Simulation summary

According to PET-OMAD-S (machine-learned potential), V₂NbB₆ [R3̄m, rhombohedral] has a B0 of 253 GPa.

According to DFT (r2SCAN), Al₂AgCo [Fm3̄m, cubic] has a B0 of 149 GPa.

At the DFT-PBEsol level, Hf₂CN [P4/mmm, tetragonal] shows a B0 of 275 GPa.

At the DFT-PBEsol level, AlBN₂ [P4̄m2, tetragonal] shows a B0 of 268 GPa.

As measured, V (Im-3m) has a bulk modulus of 161.9 GPa (isothermal). According to DFT-PBEsol, body-centered cubic V has a B0 of 198 GPa.

At the SevenNet-0 (machine-learned potential) level, AlCuAg [F4̄3m, cubic] shows a B0 of 95 GPa.

According to DFT-PBEsol, Ga₂InP₃ [I4̄m2, tetragonal] has a B0 of 78 GPa.

In experiments on BaCl2 (Pnma), the bulk modulus is 47.2 GPa. According to DFT (LDA), cubic BaCl₂ has a B0 of 39 GPa.

According to PET-OMAD-S (machine-learned potential), Pb₃ScSe₄ [Pm3̄m, cubic] has a B0 of 56 GPa.

In the lab, MoCaO4 (I41/a) shows a bulk modulus of 80.5 GPa (single crystal, 298 K, Reuss value from single-crystal elastic constants). At the DFT-PBEsol level, MoCaO₄ [I4₁/amd, tetragonal] shows a B0 of 78 GPa.

In experiments on unstrained AlN (wurtzite, P63mc), the bulk modulus is 202 GPa. According to DFT-PBEsol, wurtzite AlN [P63mc] (-2% biaxial strain in the (0001) plane) has a B0 of 227 GPa.

According to DFT-PBEsol, PbAu₂ [Fd3̄m, cubic] has a B0 of 106 GPa.